{"formula": "(101) surface of α-cristobalite SiO2 with 4.9 Q³ silanols/nm²", "case": "band of the Mo-N stretch of N bonded to C and Mo (mixed with the C-N stretch of N bonded to C and Mo; rock of CH3 bonded to C; one mode per cell) at the reacting site after the step O-H* + Mo(NtBu)2(NMe2)2 → O-Mo(NtBu)2(NMe2)* + HNMe2, cell covering 1.6 square nanometres", "xc": "r2SCAN+rVV10", "remark": "not checked against measurements; the product may have lower forms", "IR band intensity per simulation cell (electric field along the surface normal) [km/mol]": 4.8}